CsPdH (Cmcm); r2SCAN; magnetic moment: 0.00 μB/atom
monoclinic Al3 Te6 Tl1 (Pm, No. 6); r2SCAN; formation energy: -0.35 eV/atom